DFT results

Cr₂Ir (space group Cmcm, No. 63) (applied [100]–[010] shear of +2.25%) was studied in GGA-PBEsol, where its electronic density of states near the Fermi level (within about 0.2 eV) equals 1.188 states/eV per atom, its strain energy equals 2.967 meV per atom and its σ_shear equals 3.468 GPa. Ba2ZrTaO6 (space group Fm-3m) (on the lattice of Ba2TiTaO6) was studied in rMS-RPBEl, where its electronic density of states near the Fermi level (within about 0.2 eV) equals 0.182 states/eV per atom. GaAl₂N₂Sb (space group I4̄m2, No. 119) (at the lattice parameters of GaAl₂N₂As) was studied in GGA-PBEsol, where its electronic density of states near the Fermi level (within about 0.2 eV) equals 0.261 states/eV per atom, its unscreened plasma energy averaged over polarisation directions equals 4.581 eV, its intraband plasma energy for polarisation parallel to the basal plane equals 5.495 eV, its intraband plasma energy for polarisation parallel to the c axis equals 1.603 eV, its bulk resistivity × MFP, directional mean equals 17.12 10⁻¹⁶ Ω m² and its product of resistivity and electron mean free path in the ab plane equals 12.26 10⁻¹⁶ Ω m². Within GGA-PBEsol, RhGa₃ (space group Pm3̄m, No. 221) is found to have an electronic density of states near the Fermi level (within about 0.2 eV) of 0.565 states/eV per atom. Within v2-sregTM, Sc₃Zn₂Ga (space group P3̄m1, No. 164) (+1.6% biaxial strain parallel to (0001)) is found to have an electronic density of states near the Fermi level (within about 0.2 eV) of 0.757 states/eV per atom. Au₃InSnBi (space group R3, No. 146) was studied in GGA-PBEsol, where its electronic density of states near the Fermi level (within about 0.2 eV) equals 0.419 states/eV per atom. La2AgCd3 (space group P-6m2) (at 1.5 GPa) was studied in r²SCAN, where its electronic density of states near the Fermi level (within about 0.2 eV) equals 0.673 states/eV per atom. Ag₅Si (space group P6̄2m, No. 189) was studied in r²SCAN, where its electronic density of states near the Fermi level (within about 0.2 eV) equals 0.339 states/eV per atom, its unscreened plasma energy averaged over polarisation directions equals 6.867 eV, its intraband plasma energy for polarisation parallel to the basal plane equals 6.502 eV, its intraband plasma energy for polarisation parallel to the c axis equals 7.546 eV, its bulk resistivity × MFP, directional mean equals 10.15 10⁻¹⁶ Ω m² and its product of resistivity and electron mean free path in the ab plane equals 10.49 10⁻¹⁶ Ω m². La₃P₂Te (space group Immm, No. 71) was studied in OFR2, where its electronic density of states near the Fermi level (within about 0.2 eV) equals 0.326 states/eV per atom. Within MS0, LiNi (space group R3̄m, No. 166) (at the lattice parameters of MgNi) is found to have an electronic density of states near the Fermi level (within about 0.2 eV) of 0.394 states/eV per atom, a DOS spin polarization near E_F of -30.93 % and a maximum spin magnetic moment on a single atom of 0.787 μ_B. Within LDA (VWN), NiAs-type BeTe (space group P6₃/mmc, No. 194) is found to have an electronic density of states near the Fermi level (within about 0.2 eV) of 0.162 states/eV per atom and a mean Fermi speed of 5.329 10⁵ m/s. antiperovskite Lu3AlC (space group Pm-3m) was studied in WC, where its electronic density of states near the Fermi level (within about 0.2 eV) equals 0.194 states/eV per atom. Nb2WCN2 (space group Amm2) (+4.5% shear strain between [010] and [001]) was studied in SOGGA, where its electronic density of states near the Fermi level (within about 0.2 eV) equals 0.172 states/eV per atom, its strain energy equals 13.51 meV per atom and its σ_shear equals 9.338 GPa. W₃Rh (space group Pm3̄m, No. 221) (at the lattice parameters of W₃Ag) was studied in GGA-PBEsol, where its electronic density of states near the Fermi level (within about 0.2 eV) equals 1.011 states/eV per atom, its mean Fermi speed equals 5.692 10⁵ m/s, its unscreened plasma energy averaged over polarisation directions equals 7.811 eV and its bulk resistivity × MFP, directional mean equals 4.968 10⁻¹⁶ Ω m². Ti₃MoSi₂ (space group P3̄m1, No. 164) (at the lattice parameters of Ti₃MoAl₂) was studied in GGA-PBEsol, where its electronic density of states near the Fermi level (within about 0.2 eV) equals 0.812 states/eV per atom, its unscreened plasma energy averaged over polarisation directions equals 3.237 eV, its intraband plasma energy for polarisation parallel to the basal plane equals 2.893 eV, its intraband plasma energy for polarisation parallel to the c axis equals 3.833 eV, its bulk resistivity × MFP, directional mean equals 13.85 10⁻¹⁶ Ω m² and its product of resistivity and electron mean free path in the ab plane equals 16.39 10⁻¹⁶ Ω m². Within MVS, Al5As2Sb3 (space group R-3m) is found to have an electronic density of states near the Fermi level (within about 0.2 eV) of 0.320 states/eV per atom. As₂Al₂N₃P (space group Pmm2, No. 25) was studied in GGA-PBEsol, where its electronic density of states near the Fermi level (within about 0.2 eV) equals 0.056 states/eV per atom. Within SCAN, IrPtGe (space group F-43m) is found to have an electronic density of states near the Fermi level (within about 0.2 eV) of 0.298 states/eV per atom and a mean Fermi speed of 10.54 10⁵ m/s. TiRu₂AgAl₂ (space group Cmmm, No. 65) (at the lattice parameters of TiRu₂RhAl₂) was studied in r²SCAN, where its electronic density of states near the Fermi level (within about 0.2 eV) equals 0.527 states/eV per atom, its unscreened plasma energy averaged over polarisation directions equals 4.442 eV and its bulk resistivity × MFP, directional mean equals 11.51 10⁻¹⁶ Ω m². Within r²SCAN+SOC, CdSn₃Te₄ (space group P4/mmm, No. 123) is found to have an electronic density of states near the Fermi level (within about 0.2 eV) of 0.165 states/eV per atom. Within HSE06, ordered Ti₀.₅Zr₀.₅Ni (space group Amm2, No. 38) is found to have an electronic density of states near the Fermi level (within about 0.2 eV) of 0.411 states/eV per atom and a mean Fermi speed of 3.723 10⁵ m/s. Nb2InC (space group R-3m) (on the lattice of Zr2InC) was studied in r²SCAN, where its electronic density of states near the Fermi level (within about 0.2 eV) equals 0.703 states/eV per atom, its mean Fermi speed equals 3.717 10⁵ m/s, its unscreened plasma energy averaged over polarisation directions equals 4.402 eV, its intraband plasma energy for polarisation parallel to the basal plane equals 4.335 eV, its intraband plasma energy for polarisation parallel to the c axis equals 4.534 eV and its bulk resistivity × MFP, directional mean equals 12.31 10⁻¹⁶ Ω m². LiSnAs (space group P63mc) was studied in r²SCAN, where its electronic density of states near the Fermi level (within about 0.2 eV) equals 0.234 states/eV per atom. ZrZnSn₂ (space group P4/mmm, No. 123) (under 1.5 GPa) was studied in LDA+SOC, where its electronic density of states near the Fermi level (within about 0.2 eV) equals 0.566 states/eV per atom and its mean Fermi speed equals 6.365 10⁵ m/s.